Calculated properties

formula, symmetry, case, theory, remark, result
alpha-alumina, R-3c, "S atom occupying an O lattice site (S_O), spin-polarized, total moment 1 μB at charge state +3 and 0 μB at charge state +2, not the lowest-energy structure but a metastable one at charge state +2", HISS, it has rearranged away from the named sites; one charge is never the lowest (negative U); this method missed its lab check, charge-state transition level (+3/+2) referenced to the VBM 2.35 eV; charge-state transition level (+3/+2) under the CBM 7.09 eV
one HF molecule on free-standing monolayer 1H-MoS2 with one S vacancy in the upper face, -, in its physisorption well on the upper side, r²SCAN+rVV10, -, height of its centre of mass above the sheet's mid-plane 3.33 Å; lateral center-of-mass offset from the defect center 0.03 Å; angle between the line from the molecule's F to its H and the normal that points away from the sheet 178 degrees; QTAIM charge of the molecule -0.09 e; closest H(molecule)···Mo(sheet) contact 3.01 Å; F-H bond length in the molecule 0.944 Å
rhombohedral perovskite lanthanum aluminate, -, "vacancy–H complex (V_La–Hᵢ), in the q = -2 charge state", r2SCAN, "such values missed their lab check, which had only other elements", "initial-state Al 2p core-level shift (CLS) in binding energy vs. pristine bulk, mean over 2 atoms 2.8 Å from the defect centre -0.03 eV; initial-state La 3d core-level shift ΔEB with respect to the perfect crystal for the atom at 3.3 Å from the defect centre -0.22 eV; initial-state Al 2p core-level shift ΔEB with respect to the perfect crystal for the atom at 3.8 Å from the defect centre -0.24 eV"
InGaZnO₄ quenched into the amorphous state at 3 K ps⁻¹, -, "Ga atom (bonded to 4 O; 2.25 Å from the defect) at interstitial H (charge -1; as a hydroxyl; nearest metals Ga at 2.2 Å, In at 2.5 Å, Zn at 2.6 Å, Ga at 2.7 Å and Ga at 2.8 Å)", r2SCAN, "not checked against measurements; a learned potential made the glass; it may ionize in a larger cell; metals trap two of the electrons, and in HSE06 such forms are almost never as stable as charge +1; includes a lasting rearrangement of the glass; without the cell's charged background, about 0.2 eV higher per unit of positive charge; with the core hole its sign may differ", "ΔEB(Ga 1s, initial state) with respect to the pristine-film Ga average 0.23 eV; Ga 1s binding energy shift in the initial-state approximation, relative to the same atom without the defect 0.19 eV"
"wurtzite GaN alloyed with Be and Hf at 12.5% and 12.5% of the cation sites, respectively", -, "zero stress, one Ga₃₆Be₆Hf₆N₄₈ special quasirandom structure (SQS)", PBEsol, not checked against measurements, "static dielectric constant in the c-plane, strain-clamped 11.10; ε33^S (static) 14.45"
gas-phase reaction Sc(OEt)3 + H2O → Sc(OH)(OEt)2 + EtOH, -, -, r²SCAN-D4//PBE0-D3(BJ), not checked against measurements; the saddle lies below the separated products; the reactants first form a complex; the barrier from the reactants' complex may be much higher, one-step activation enthalpy at 298 K relative to the separated reactants -77.8 kJ mol⁻¹
gas-phase reaction ZnH(NEtMe) → ZnH2 + MeN=CHMe, -, -, ωB97M(2)//PBE0-D3(BJ), not checked against measurements, reaction enthalpy ΔHr at T = 298 K 97.1 kJ mol⁻¹
gaseous ZnFI, -, name: fluoroiodozinc, B2GP-PLYP-D3(BJ)//ωB97X-D3(BJ), not checked against measurements, first adiabatic ionization energy 10.09 eV; adiabatic electron affinity Eea 1.12 eV
Ti(C6H6)(NH3) adsorbed on N/Ti-terminated TiN(100), -, -, rev-vdW-DF2, -, "d(Ti_ads–N_surf), shortest 2.01 Å; shortest Ti-Ti bond length at the adsorbate/surface interface 2.90 Å; d(C_ads–Ti_surf), shortest 2.60 Å; d(N_ads–Ti_surf), shortest 2.54 Å; longest intra-adsorbate Ti-C bond length 2.35 Å; r_max(C–C), adsorbate-internal bonds 1.45 Å"
"orthorhombic (oIII, Pca2_1) ZrO₂ with 1.56% of its oxygen sites left vacant without charge compensation", -, "Pbcm-mediated uniform switching, O displaced through the metal planes, Zr₃₂O₆₃ supercell, no external stress", PBEsol, the same calculation in r2SCAN+rVV10 missed its lab check; real films switch at far lower fields, "theoretical intrinsic coercivity from the steepest slope of the polarization-reversal path, forward 13.8 MV/cm; backward intrinsic coercive field (maximum-slope estimate from the switching path) 13.9 MV/cm"
gas-phase reaction P(NCO)3 → P(NCO)2 + NCO, -, -, r²SCAN-D4//PBE0-D3(BJ), not checked against measurements, BDE at 298 K 335.9 kJ mol⁻¹
amorphous SiO₂ with 4.1 OH/nm², -, "reaction O-H* + Si(nPr)Cl3 → O-Si(nPr)Cl2* + HCl (first ligand exchange), periodic surface cell, 1.45 nm²", transition-state theory on HSE06-D3(BJ)//r²SCAN+rVV10, r2SCAN+rVV10 missed its lab check on barriers; a higher saddle may lie on the way; one patch of a glass that a learned potential made, log10 of the rate constant in s⁻¹ from the adsorbed state at 300 °C -0.7; log10 of the rate constant in s⁻¹ from the adsorbed state at 400 °C 1.1